Calculated properties

## PdTiZr (P4/nmm)
EAM (force field) results
remark: doubtful: it relaxed to a cell whose proportions differ from the given one's by over 8%
bulk modulus: 132 GPa

## GaGeNaSe<sub>4</sub> (I-4)
PET-OMAD-S (machine-learned potential) results
bulk modulus: 20 GPa

## CN<sub>4</sub>Ta<sub>2</sub>W<sub>3</sub> (P-6m2)
PET-OMat-S (machine-learned potential) results
bulk modulus: 335 GPa

## Br<sub>6</sub>K<sub>2</sub>LaRb (R3)
GGA-PBEsol results
bulk modulus: 12 GPa

## F<sub>6</sub>InSb (R-3)
GGA-PBEsol results
bulk modulus: 9 GPa

## CNb<sub>2</sub>Zr (Cmmm)
PET-OMat-S (machine-learned potential) results
remark: doubtful: the cell is unstable against strain in DFT
bulk modulus: 166 GPa

## Al<sub>4</sub>Cu (R-3m)
PET-OMat-S (machine-learned potential) results
bulk modulus: 88 GPa

## As<sub>3</sub>B<sub>7</sub>N<sub>4</sub> (I-4m2)
GGA-PBEsol results
bulk modulus: 230 GPa